Calculated properties

HSE06 gives substitutional nickel on the indium site in wolframite-type InVO₄ (P2/c) (substitution level 1/4) a computed widest gap near the Fermi level of 1.294 eV, a computed gap between filled and empty levels of 1.212 eV, a net spin moment of the cell of 3 μB and a largest spin moment on one atom of 1.982 μB.